Calculated properties

Compound; Case; Theory; Remark; Bader charge of N (ground state) [e]; Bader charge of N (with the core hole, counting its charge) [e]; Adsorbate's gain of Bader electrons with the core hole (which overstates the charge transfer)
bare AlN(10-10); "N atom (in C2H8NSi; bonded to 2 C and Si, and to Al of the surface) of reacted SiH3(NMe2) (split into C2H8NSi (on Al and N) and H (on Al)), coverage 1.08 per nm²"; r2SCAN on r2SCAN+rVV10 geometries; other products may be lower; -1.57; -1.38; 0.19